Calculated properties

| crystal | symmetry | case | theory | remark | result |
|---|---|---|---|---|---|
| bare (100) surface of TiC | - | ordered monolayer of the thiol C4H10S (R-SH → RS* + ½ H2, R = butyl), coverage 4.29 molecules nm⁻², 2 per surface cell | r²SCAN+rVV10 on rev-vdW-DF2 geometries | this kind of calculation missed its lab check; such changes were mostly too negative | change in work function after coating (Δφ) -2.10 eV |
| rutile GeO2 | P42/mnm, tetragonal | diffusion of interstitial calcium, path: the lowest for long-range travel along one line, charge +2 | DFT (r2SCAN) | not checked against measurements | E_mig 0.39 eV |
| Ni adatom on bare TaC(100) | - | - | transition-state theory on rev-vdW-DF2 with r²SCAN+rVV10's prefactor | the same calculation in r2SCAN+rVV10 missed its lab check on barriers | adatom hop rate per path along the easy diffusion direction at 25 °C 1.5e+07 s⁻¹; adatom hop rate per path along the easy diffusion direction at 100 °C 1.4e+08 s⁻¹; adatom hop rate per path along the easy diffusion direction at 250 °C 1.9e+09 s⁻¹; adatom hop rate per path along the easy diffusion direction at 400 °C 8.1e+09 s⁻¹ |
| polar orthorhombic ZrO2 (space group 29) with cation-site Eu at 6.25% and compensating O vacancies on 1.56% of the O sublattice | - | zero external stress, single Zr30Eu2O63 SQS cell, lowest-lying free (unconstrained) switching path found, 32-f.u. cell | HSE06 on r²SCAN+rVV10 geometries | 4f levels left out | calculated band-gap energy (at the transition state) 5.44 eV |
| Ir in place of one Pt atom in the top plane of the Pt(111) surface | - | - | RPBE on rescaled rev-vdW-DF2 geometries | the same calculation in rev-vdW-DF2 missed its lab check on pure metals | substitutional formation energy E_form (Ir supplied by solid iridium, Pt removed to solid platinum) 0.64 eV; E_seg (vs. equivalent site 4.6 Å deep, negative when this site is preferred) 0.43 eV |
| H-covered Ge(111) | - | band of the bend of GeH bonded to three Ge (2 modes per cell) at the reacting site before the step GeH3(g) + H* → GeH4(g) (at a surface Ge atom), 1.2 nm² cell | r²SCAN+rVV10 | not checked against measurements | IR band intensity per simulation cell (electric field along the surface normal) 0.0 km/mol |
| w-Zn0.67Mg0.33O with 4.17% La and 2.08% compensating vacancies on the cation sublattice | - | 0 GPa, Zn29Mg16La2O48 quasirandom supercell, single configuration | DFT-LDA | not checked against measurements | clamped static relative permittivity perpendicular to the c axis 8.14; clamped static relative permittivity along the c axis 10.11 |
| amorphous-phase Al2O3 with a clean, unfunctionalized surface | - | etch step *AlF + HF(g) → *AlF-F + H (on 1 O) (HF splitting its H-F bond; once the site has reacted with 1 HF), at a site with one Al that starts bonded to F at 1.66, O at 1.71, O at 1.79 and O at 1.83 Å, 1.11 nm² cell | r²SCAN+rVV10 | one patch of a glass that a learned potential made; charges from the smooth valence density | total Bader charge Q of the gas-derived atoms in the TS structure -0.11 e; summed Bader partial charge of the atoms supplied by the gas (after reaction, before product desorption) -0.19 e |
| h-BN | - | magnesium–oxygen defect pair (Mg_B–O_N), at the measured lattice, charge -1, spin 1/2, about Cs symmetry, nucleus: N with 3 B at 1.45 to 1.50 Å, 4.05 Å from the atom with the most spin, mean of 2 alike | hybrid DFT (HSE06) | - | a_iso(¹⁴N) 1.21 MHz; dipolar hyperfine coupling T of ¹⁴N (A∥ = A_iso + 2T) 0.18 MHz; C_Q(¹⁴N) 0.49 MHz; η_Q 0.56; spin-up minus spin-down electron count in the atom's Voronoi cell 0.003 electrons; l = 1 component of the spin population in the atom's PAW sphere 0.001 electrons |
| Al3Ir | P63/mmc, hexagonal | freestanding 0.21 nm (11-20) film, thickness of 1 atomic plane | PBEsol on rescaled r²SCAN geometries | partly reconstructed from the ideal cut | density of states at the Fermi level 0.722 states/(eV atom) |
| InGaZnO4 (amorphous, quench rate = 270 K/ps) | - | Ga atom (with a share of the trapped electrons; neighbours O at 1.86, 1.86 and 1.87 Å; nearest metal Zn at 2.53 Å; 1.71 Å from the defect) at an O vacancy with one H 2.1 Å away (charge -1; as H on metal; the missing O was bonded to 1 Ga and 3 Zn; the metals nearest to the vacant site are Ga at 1.7 Å, Zn at 1.8 Å, Zn at 2.0 Å, Zn at 2.6 Å and Zn at 2.7 Å) | DFT (r2SCAN) | not checked against measurements; a learned potential made the glass; it may ionize in a larger cell; metals trap two of the electrons, and in HSE06 such forms are almost never as stable as charge +1; includes a lasting rearrangement of the glass; without the cell's charged background, about 0.2 eV higher per unit of positive charge; with the core hole its sign may differ | initial-state Ga 1s core-level shift (CLS) from the mean Ga binding energy in the defect-free film -0.35 eV; defect-induced initial-state shift in the Ga 1s binding energy of the same atom -0.07 eV |
| wurtzite AlN | - | oxygen–titanium defect pair (O_N–Ti_Al), charge +1, spin 1/2, about Cs symmetry, nucleus: O with 3 Al at 1.90 to 1.93 Å and 1 Ti at 2.10 Å, part of the defect, 2.1 Å from the atom with the most spin | hybrid DFT (HSE06) | - | isotropic ¹⁷O HFCC -0.23 MHz; axial component of the ¹⁷O hyperfine tensor, (A∥ − A_iso)/2 -3.37 MHz; C_Q(¹⁷O) 1.31 MHz; η_Q 0.74; spin-up minus spin-down electron count in the atom's Voronoi cell 0.032 electrons; l = 1 component of the spin population in the atom's PAW sphere 0.006 electrons |